## atomic I adsorbed on Co/Si-terminated CoSi(100) precovered with 1.9 (EtCp) per nm², simulation cell of 1.56 nm² in the surface plane
rev-vdW-DF2 results
q_ads (Bader): -0.41 e
ΔΦ (after minus before adsorption): 0.28 eV
ω_max of the adsorbate (harmonic): 112 cm^-1

## Ru(MeCp)2 adsorbed on Ru(0001) precovered with 7.5 O per nm², 1.59 nm² cell
rev-vdW-DF2 results
q_ads (Bader): 0.27 e
ΔΦ (after minus before adsorption): -1.56 eV
ω_max of the adsorbate (harmonic): 3150 cm^-1

## SiH(NMe2)3 adsorbed on fluorinated rutile TiO2(110), with 5.2 terminal F and 5.2 bridging F per nm², coverage 0.87 per nm², intact
r2SCAN+rVV10 results
remark: the gap nearly closes, so it's sensitive to the cell and method; the surface is metastable, as it has a lower form; at best metastable, as a reacted form is lower in r2SCAN+rVV10
adsorbate net charge from Bader analysis: 0.67 e
adsorption-induced vacuum level shift: -2.23 eV
absolute value of the Hirshfeld magnetic moment on the adsorbate: 0.63 μ_B

## HNMe2 adsorbed on fluorinated monoclinic ZrO2(001), with 7.5 bridging F per nm², coverage 0.93 per nm², intact
r2SCAN+rVV10 results
adsorbate net charge from Bader analysis: 0.12 e
adsorption-induced vacuum level shift: -0.81 eV

## additional adsorbed Cl atom on IrSi(011) (setting b < a < c) with Si termination and a precoverage of 7.6 Cl per nm², simulation cell of 1.57 nm² in the surface plane
rev-vdW-DF2 results
remark: the layer rearranges into a higher form than its reference, and a lower one may exist
q_ads (Bader): -0.70 e
ΔΦ (after minus before adsorption): 0.01 eV
ω_max of the adsorbate (harmonic): 342 cm^-1

## Ni(CH3NC(CH3)NCH2)(Me-amd) adsorbed on Ni/Si-terminated NiSi(010) (axes b < a < c), Me-amd: N,N'-dimethylacetamidinate
rev-vdW-DF2 results
remark: the surface itself rearranges
q_ads (Bader): -1.78 e
adsorbate-induced work function change, one adsorbate per 1.73 nm²: -1.41 eV
ω_max of the adsorbate (harmonic): 3081 cm^-1

## NH3 adsorbed on the Mo(321) surface precovered with 3.0 × 10^14 (CH3)3CN/cm², simulation cell of 1.67 nm² in the surface plane
rev-vdW-DF2 results
remark: the layer rearranges into a lower form than its reference; the search may have missed a lower arrangement of the layer
q_ads (Bader): 0.03 e
ΔΦ (after minus before adsorption): -0.22 eV
ω_max of the adsorbate (harmonic): 3422 cm^-1

## HfCp(NMe2)3 adsorbed on bare β-Si3N4(0001), molecular adsorption, coverage 0.67 nm⁻²
r2SCAN+rVV10 results
remark: partly dissociated, with a bond stretched by over 18%; the surface is metastable, as it has a lower form; at best metastable, as a reacted form is lower in r2SCAN+rVV10
adsorbate net charge from Bader analysis: -0.24 e
adsorption-induced vacuum level shift: -1.34 eV